First-principles data

formula & symmetry & case & lab value & theory & remark & result \\
\hline
BeCoFeSi & F-43m, cubic & (110) facet, 9.4 Å film & - & PBEsol & doubtful & mean nearest-neighbor separation 2.280 Å; film thickness measured between the outermost atomic centers 7.573 Å; minimum atomic pair distance r_min 2.265 Å \\
Ti6CN5 & P-1 & neutral N vacancy (site 3 of 3), 24-atom cell, from the pure elements & - & r2SCAN & - & defect formation energy 3.15 eV \\
delta-Ni3Sb & - & (100) facet, 6.3 Å film & - & PBEsol & - & surface energy 1.45 J/m^2 \\
hcp Zn & P63/mmc & (10-10) surface, 9.1 Å film & Zn (P63/mmc): mean surface energy = 0.83 J/m² (solid-vapor, at the melting point) & PBE+D4 & doubtful: it includes the strain energy of another functional's geometry & surface energy 0.99 J/m^2 \\
Al3GaN4 & Cm, monoclinic & - & - & PBE & - & E_form -1.17 eV/atom \\
Hf2Sn2Se3S5 & Cm & sheet, 1 layer & - & PBE+D3(BJ) & - & mean nearest-neighbor separation 2.583 Å; thickness excluding van der Waals radii 3.264 Å; lattice parameter along the a axis 7.360 Å; cell length b 12.99 Å \\
Pb2S6Ti & P-3m1, trigonal & indium-for-lead substitution, 1 in 8 & - & r2SCAN & doubtful: it includes the strain energy of another functional's geometry & ΔE_sub -0.45 eV \\
C2MoSi & P3m1, trigonal & (11-20) facet, 9.3 Å film & - & LDA & doubtful: it includes the strain energy of another functional's geometry & surface energy 2.29 J/m^2 \\
HgS & P63mc, hexagonal & - & - & PBEsol & - & lattice parameter along the a axis 4.165 Å; unit-cell parameter c 20.39 Å \\
HfO6PbSrTi & I-4, tetragonal & - & - & PBEsol & - & E_form -2.96 eV/atom \\
Ga2PSb & Pmn21, orthorhombic & (110) facet, 10.7 Å film & - & PBE & - & IP 4.82 eV \\
GeN8Si5 & Pm, monoclinic & neutral nitrogen-site vacancy (site 3 of 8), 28-atom cell & - & PBEsol & doubtful & total magnetic moment per cell 0.500 Bohr magnetons; maximum spin magnetic moment on a single atom 0.033 Bohr magnetons \\